Within r²SCAN, Si in place of Mo in the Mo(110)/SiO2 (amorphous)/Mo(110) heterostructure with a surplus of 1.8 O per nm² (outermost electrode layer at interface 1, site coordinated by 6 Mo + 2 O, 8.9×10¹³ cm⁻²) (remark: one site in one model; includes another atom's leaving its site; includes a wider rearrangement of the stack; only its sign was checked against measurements) is found to have a ΔSBH for electrons (positive = increase in effective work function) of -0.02 eV. The reaction O-H* + MoO2Br2 → O-MoOBr2(OH)* on amorphous SiO2 film surface with an areal OH density of 4.1/nm² (1.45 nm² periodic slab, gas held at 10 Pa) was studied in transition-state theory on HSE06-D3(BJ)//r2SCAN+rVV10 (remark: r2SCAN+rVV10 missed its lab check on sticking probabilities; one patch of a glass that a learned potential made; the slab has a lower form; with estimated vibrations), where its log10 k_fwd (k_fwd in s⁻¹, adsorbed reactant) at 250 °C equals 5.2. In in place of one Si atom 2.7 Å below the Si-terminated IrSi(011) surface (axes b < a < c) was studied in r2SCAN+rVV10 on rescaled rev-vdW-DF2 geometries (remark: the same calculation in rev-vdW-DF2 missed its lab check on pure metals; reference state: a whole plane shifted sideways, so it may depend on the slab's size), where its segregation energy ΔE_seg referenced to a like site 4.5 Å beneath the surface (negative values favour this site) equals -0.22 eV. the gas-phase dissociation InMe3(NMe3) → InMe3 + NMe3 was studied in B2GP-PLYP-D3(BJ)//ωB97X-D3(BJ) (remark: not checked against measurements), where its BDE at 0 K equals 0.89 eV. Within BEEF-vdW on rev-vdW-DF2 geometries, an ordered monolayer of the carboxylic acid C11H5F17O2 (R-COOH → RCOO* + ½ H2, R = 1H,1H,2H,2H-perfluorodecyl) on unmodified TiN (100) surface (packing density 3.2 molecules/nm², 2 per supercell) (remark: this kind of calculation missed its lab check; such changes were mostly too negative) is found to have a work function change upon coating of 2.18 eV. the gas-phase reaction Si3H8 + HF → SiH(SiH3)2F + H2 was studied in r2SCAN-D4//PBE0-D3(BJ) (remark: not checked against measurements; the barrier from the reactants' complex may be much higher), where its single-step enthalpy of the transition state relative to separated reactants at 298 K equals 114.4 kJ/mol. rutile-type TiO2 with 1 Ge substituted for Ti per 8 formula units (epitaxial (110) film fully strained on a RuO2 substrate, monoclinic Cm, parent rutile axes a ≤ b, monodomain, 0 K, strain held fixed) was studied in DFT-LDA (remark: the same calculation in r2SCAN+rVV10 missed its lab check; a very soft mode makes the permittivity uncertain normal to the film; for one orientation of the dopants; the cell is polar, so this may be a frozen ferroelectric's response; undoped rutile TiO2 comes out much too soft), where its average static dielectric constant equals 266, its out-of-plane ε(0) equals 197, its static relative permittivity along the a axis equals 211, its static dielectric tensor component εbb equals 211 and its total (ionic + electronic) dielectric constant in the c direction equals 374. Within r2SCAN+rVV10, In-doped rocksalt AlN with 33.3% of the cation sites substituted (fully relaxed Al32In16N48 supercell, one special quasi-random structure) is found to have a mean Bader net atomic charge on aluminum of 2.52 e, a mean Bader net atomic charge on indium of 1.71 e and a mean Bader net atomic charge on nitrogen of -2.25 e. The reaction HfCp(NMe2)3 → Hf(C5H5)(NMe2)2* + NMe2* (HfCp(NMe2)3 = (cyclopentadienyl)tris(dimethylamido)hafnium) at a full inhibitor layer of 1-hexyne (bound by BuCCH → C6H9* + ½ H2; 6.1 per nm²), less one molecule per cell, on clean Cu(111) surface (1.48 nm² periodic slab, gas held at 10 Pa) was studied in transition-state theory on optB88-vdW//r2SCAN+rVV10 (remark: not checked against measurements; a surface atom is drawn up, over an unknown barrier; from a constrained structure, not a true saddle; with estimated vibrations), where its log10 k_fwd (k_fwd in s⁻¹, adsorbed reactant) at 250 °C equals -32.9. Within ωB97X-D3(BJ), gaseous IrH(acac)I (acac: acetylacetonate) is found to have a permanent electric dipole moment (μ) of 6.79 D. Within RPBE//r2SCAN+rVV10, the etch step (*Si)2(*SiH)Si(OH) + HF(g) + HF(g) → (*Si)2(*SiH)SiF + HF(g) + H2O(g) (HF replacing OH, with a second HF as the proton's relay) on half-OH, half-H terminated Si(100)-(2×1) surface (one of each per dimer, every OH on the same side of the row) (periodic surface cell, 1.18 nm² in area) (remark: not checked against measurements) is found to have a total co-adsorption energy of the two molecules in the initial state, negative for binding of -0.66 eV, a reaction energy ΔE = E(separated products) − E(separated reactants) of -0.39 eV, an energy of reaction from the isolated reactants to the adsorbed products, without desorption of -0.63 eV and an energy to desorb both gaseous products of 0.25 eV. A surface Co atom (bonded to 7 Si, and to C of the adsorbate; 1.2 Å below the adsorbate-free surface's top heavy atom) beside intact adsorbed W(CO)6 on clean Si-Co-Si trilayer-terminated CoSi2(111) (0.91 nm⁻² coverage) was studied in RPBE ΔSCF on r2SCAN+rVV10 geometries (remark: its lab check passed, but had no case like this; partly dissociated, with a bond stretched by over 18%; at best metastable, as a reacted form is lower), where its Co 2p3/2 CLS relative to the substrate component equals 0.03 eV.